First-principles data

Q: What does DFT-PBEsol give for As substituting for S in Ag2Al2STe3 [C2] (1 in 4) (remark: doubtful: the moment doesn't fit the electron count, so bands are partly filled on this k-mesh)?
A: The net spin moment of the cell is 0.511 μB and the largest spin moment on one atom is 0.094 μB.

Task: estimate the rVV10 result for Ti_{In} (site 2 of 2) in epsilon-InSe (1 in 16) (remark: doubtful: the moment doesn't fit the electron count, so bands are partly filled on this k-mesh).
Answer: net spin moment of the cell 0.778 μB and largest spin moment on one atom 0.561 μB

Task: estimate the DFT (LDA) result for As substituting for O (next to 2 Ge and 1 Si) in GeSiO4 [Cmmm] (1 in 32).
Answer: net spin moment of the cell 1 μB and largest spin moment on one atom 0.315 μB

Task: estimate the DFT-PBEsol result for Ti_{V} in MnMoWV [F-43m] (1 in 8) (remark: doubtful).
Answer: net spin moment of the cell 0.333 μB and largest spin moment on one atom 0.076 μB

Q: What does HSE06+D3(BJ) give for Hf_{i} (q = 0) in Sn2Hf2S5Se3 [P3m1] (48-atom cell) (remark: doubtful)?
A: The net spin moment of the cell is 0.500 μB and the largest spin moment on one atom is 0.069 μB.

Q: What does AM05 give for Bi_{Te} (6-fold site) in La2Te3MoO12 [Pnma] (1 in 12)?
A: The net spin moment of the cell is 1.002 μB and the largest spin moment on one atom is 0.239 μB.

Task: estimate the DFT (r2SCAN) result for H_{i} (q = 0) in ScK2CsP2O8 [P-3m1] (28-atom cell) (remark: doubtful).
Answer: net spin moment of the cell 1 μB

Q: What does mTASK give for Nb_{Ni} in 2H-NiBaO3 [P63/mmc] (1 in 6)?
A: The net spin moment of the cell is 1 μB and the largest spin moment on one atom is 0.502 μB.

Task: estimate the LDA+U result for Ni_{Zn} in zinc-blende ZnSe [F-43m] (25% Ni).
Answer: net spin moment of the cell 1.952 μB and largest spin moment on one atom 1.171 μB

Task: estimate the DFT (r2SCAN) result for Ga substituting for Cd (site 2 of 3) in MgCd3Te4 [Cm] (1 in 12) (remark: doubtful: the moment doesn't fit the electron count, so bands are partly filled on this k-mesh).
Answer: net spin moment of the cell 0.629 μB and largest spin moment on one atom 0.154 μB

Q: What does hybrid DFT (HSE06) give for Bi substituting for Sn in ZnIn2SnO6 [R3] (1 in 7) (remark: doubtful)?
A: The net spin moment of the cell is 1 μB.

Q: What does DFT (r2SCAN) give for V_{Mn} (q = 0) in Mn2CrSbO6 [P21/c] (40-atom cell) (remark: not the ground state)?
A: The net spin moment of the cell is 45 μB and the largest spin moment on one atom is 4.354 μB.

Task: estimate the vdW-DF-C09 result for V_{Cu} (q = 0) in Cu2PtC6N8H6 [P-3m1] (69-atom cell) (remark: doubtful).
Answer: net spin moment of the cell 0.270 μB and largest spin moment on one atom 0.160 μB

Task: estimate the PBEsol+D3 result for Sr_{La} (site 1 of 2) in C-type La2O3 (1 in 16) (remark: doubtful).
Answer: net spin moment of the cell 0.434 μB and largest spin moment on one atom 0.043 μB

Task: estimate the N12 result for V_{Mn} (q = 0) in MnMg2BaSe4 [P21/m] (32-atom cell) (remark: doubtful: the moment doesn't fit the electron count, so bands are partly filled on this k-mesh).
Answer: net spin moment of the cell 4.229 μB and largest spin moment on one atom 3.630 μB

Task: estimate the DFT-PBEsol result for Se substituting for S (site 1 of 3) in La3CrAlS7 [P63] (1 in 14) (remark: doubtful: the moment doesn't fit the electron count, so bands are partly filled on this k-mesh).
Answer: net spin moment of the cell 7.5 μB and largest spin moment on one atom 3.132 μB

Q: What does DFT (r2SCAN) give for V_{F} (q = 0) (4-fold site) in Ag3FeF7 [Cmmm] (33-atom cell) (remark: not the ground state)?
A: The net spin moment of the cell is 13 μB and the largest spin moment on one atom is 4.135 μB.

Task: estimate the AM05 result for V_{Ga} (q = 0) (site 1 of 2) in Al2Ga2In3P7 [R3m] (42-atom cell) (remark: doubtful: the moment doesn't fit the electron count, so bands are partly filled on this k-mesh).
Answer: net spin moment of the cell 0.555 μB and largest spin moment on one atom 0.060 μB

Task: estimate the r²SCAN+rVV10 result for Mn_{Fe} in FeCaSbO5 [C2/c] (1 in 4).
Answer: net spin moment of the cell 1 μB and largest spin moment on one atom 3.829 μB

Q: What does hybrid DFT (HSE06) give for Sn substituting for Sb (site 2 of 5) in In2Ga4PSb5 [P3m1] (5% Sn) (remark: doubtful)?
A: The net spin moment of the cell is 0.500 μB and the largest spin moment on one atom is 0.051 μB.

Task: estimate the DFT-PBEsol result for V_{Ga} (q = 0) in Ga2SrS2Se2 [Cccm] (42-atom cell).
Answer: net spin moment of the cell 1 μB and largest spin moment on one atom 0.275 μB

Task: estimate the AM05 result for W_{Ag} in orthorhombic AgCNS (1 in 8) (remark: doubtful).
Answer: net spin moment of the cell 0.998 μB and largest spin moment on one atom 0.464 μB

Q: What does HISS give for V_{Sr} (q = 0) (site 1 of 2) in GaFe2Sr3O9 [P-3m1] (45-atom cell)?
A: The net spin moment of the cell is 19 μB and the largest spin moment on one atom is 3.300 μB.

Q: What does DFT-PBEsol give for Nb_{Al} in zinc-blende AlAs [F-43m] (1 in 27)?
A: The net spin moment of the cell is 2 μB and the largest spin moment on one atom is 1.167 μB.